BLYP run on A15 Nb3Ga [Pm-3n] (remark: doubtful: it includes the strain energy of another functional's geometry) finished: formation enthalpy = -0.09 eV atom⁻¹
TPSS run on Ti3Hf2CN4 [R3m], neutral antisite N on the C sublattice (N_C), pure-element reservoirs, 40-atom supercell (remark: doubtful: it includes the strain energy of another functional's geometry) finished: formation energy E_f = -1.57 eV
DFT-LDA run on PtMg2Si [P63/mmc] finished: density of states within about 0.4 eV of the Fermi energy = 0.232 states/eV per atom
DFT (PBE) run on ordered Mg0.25Zn0.75O [I-42m], In at the Zn position (In_Zn) (site 2 of 2), 1 out of 12 finished: substitution energy E_sub = 0.89 eV
DFT (PBEsol) run on Sn2GeSiO8 [Imm2], Sb at the Sn position (Sb_Sn) (site 1 of 2), 1 out of 8 (remark: doubtful) finished: substitution energy E_sub = 1.85 eV
DFT (r2SCAN) run on Al2GaInP4 [R3m], Cd at the Al position (Cd_Al) (site 1 of 2), 1 out of 8 finished: substitution energy E_sub = 2.02 eV
DFT (PBE) run on Sc2Ta2GaAs [F222], (110) surface, 11.4 Å film finished: γ_surf = 1.72 J/m^2
hybrid DFT (HSE06) run on TiGeO4 [I41/a] finished: calculated Eg (direct) = 4.268 eV
PBE+D3 run on ordered Ge0.5Si0.5O2(110) surface [I41md], 8.6-Å-thick slab (remark: doubtful: it includes the strain energy of another functional's geometry) finished: γ_surf = 1.15 J/m^2
PBE+D3(BJ) run on 3R-molybdenum diselenide, nanosheet, thickness of 2 layers finished: average nearest-neighbor distance = 2.529 Å, distance between the outermost atomic planes = 9.712 Å, average interlayer spacing = 6.360 Å
DFT (PBE) run on Al2CuSiN4(11-20) surface [P-6m2], 7.9-Å-thick slab (remark: doubtful: it includes the strain energy of another functional's geometry) finished: γ_surf = 1.44 J/m^2
MACE-MPA-0+D3(BJ) (machine-learned potential) run on LaSi2TaO8 [I-4m2] finished: Voigt–Reuss–Hill shear modulus = 73.28 GPa, Young's modulus (Voigt–Reuss–Hill average) = 194.8 GPa, elastic stiffness c11 = 343.3 GPa, elastic stiffness c12 = 60.86 GPa, elastic stiffness c13 = 127.0 GPa, elastic stiffness c33 = 422.0 GPa